alpha-gallium(III) nitride; GW (G₀W₀@PBE); theoretical band gap: 2.92 eV [observed: band gap 3.4 eV (wurtzite, at Γ)]